Computed values

Crystal & Symmetry & System & Method & Remark & Result & experiment \\
\hline
10H-ZnS & P6$_3$mc & applied [11$\bar{2}$0]–[1$\bar{1}$00] shear of +2.25% & GW (G0W0@r2SCAN) & doubtful: the k-mesh, or the interpolation on it, may be too coarse & calculated smallest direct gap 3.537 eV & unstrained ZnS (sphalerite, F-43m): band gap = 3.6 eV (at Γ) \\
rhombohedral Al3 As1 Ga4 P6 & R3m & (10$\bar{1}$0)-plane biaxial strain: -1% & HSE06 & - & calculated smallest direct gap 2.442 eV & - \\
trigonal Ca1 O8 Zn7 & P3m1 & - & HSE06 & - & calculated smallest direct gap 2.772 eV & - \\
rhombohedral Br6 Pd1 Sr1 & R$\bar{3}$ & uniaxial [1$\bar{1}$00] strain of +2% & HSE06 & - & calculated smallest direct gap 1.894 eV & - \\
triclinic Na1 O12 Sb1 V4 & P$\bar{1}$ & (001)-plane biaxial strain: +2% & HSE06 & - & calculated smallest direct gap 2.539 eV & - \\
tetragonal Ag1 Al2 Li1 Se4 & I$\bar{4}$2m & - & LDA (VWN) & - & calculated smallest direct gap 1.433 eV & - \\
triclinic C$_{12}$H$_{18}$Cd$_2$Cl$_4$N$_6$Te$_2$ & P$\bar{1}$ & - & HSE06+D3(BJ) & - & calculated smallest direct gap 2.792 eV; shear modulus (VRH average) 4.98 GPa; VRH-averaged elastic modulus E 13.22 GPa; VRH Poisson's ratio 0.326 & - \\
tetragonal Ga1 Na1 O4 Pb2 & I$\bar{4}$2m & - & HSE06 & - & calculated smallest direct gap 2.107 eV; hole effective mass (harmonic mean over directions) 0.913 m_e & - \\